{"compound": "YAl2", "space_group": "Fd-3m", "method": "r²SCAN", "magnetic moment [μB per atom]": 0.00}
{"compound": "BiSbTe3", "space_group": "R3m", "method": "HSE06+D3", "calculated smallest direct band-gap energy Eg,dir [eV]": 0.42, "density [g/cm^3]": 7.55, "energy relative to competing phases [meV/atom]": 2}
{"compound": "Na7InS3", "space_group": "I4/mmm", "method": "r2SCAN+rVV10", "E_form [eV per atom]": -1.05}
{"compound": "SrNiSn3", "space_group": "I4mm", "method": "r²SCAN", "highest Γ-point phonon frequency without LO–TO splitting [1/cm]": 216, "lowest optical phonon frequency [1/cm]": 71, "ν(Sr) for oscillation in unison with its own images [1/cm]": 97}
{"compound": "BaGa2Te4", "space_group": "C222", "method": "r2SCAN+rVV10", "V/N [Å³ per atom]": 35.8}
{"compound": "ScFe2P", "space_group": "Fm-3m", "system": "start: r²SCAN", "method": "G0W0 from r2SCAN", "lowest direct r2SCAN+G0W0 bandgap [eV]": 0.92, "ΔEg (direct minus fundamental, G0W0 from r²SCAN) [eV]": 0.04}
{"compound": "PtGeS", "space_group": "Pca21", "system": "temperature: 300", "method": "r²SCAN", "κL along the highest-κ direction at 300 K (r2SCAN, BTE) [W m-1 K-1]": 25.57, "κL (avg., isotopically pure, 300 K, r2SCAN-BTE) [W m-1 K-1]": 23.61, "four-phonon contribution to the total scattering rate of heat-carrying phonons at 300 K (BTE, r2SCAN) [%]": 3, "phonon mean free path at 50% cumulative lattice thermal conductivity at 300 K (BTE, r2SCAN) [nm]": 143.8}
{"compound": "monoclinic CaGe2O5", "method": "r2SCAN+rVV10 with independent particles and HSE06's gap", "IPA optical dielectric constant": 3.34, "Abbe value": 51.1, "polarization anisotropy of the absorption onset [eV]": 0.47, "α(589 nm) [per μm]": 0.00}
{"compound": "Ca2Pd2Ga", "space_group": "C2/c", "method": "r2SCAN, for the best-conducting or the mean polarisation", "lowest plasmon excitation energy (polarization-averaged or polarized along the best-conducting direction) [eV]": 10.74}
{"compound": "GeOSe", "space_group": "Cmc21", "method": "r2SCAN+rVV10", "static dielectric constant ε0": 7.7}
{"compound": "BiMgTe2I", "space_group": "C2/m", "method": "r²SCAN", "magnetic moment [μB per atom]": 0.00}
{"compound": "Na2SrSbH", "space_group": "Pmma", "method": "r2SCAN+rVV10", "density [g/cm^3]": 3.58, "energy relative to competing phases [meV/atom]": 43, "atomization energy per atom [eV per atom]": 2.56}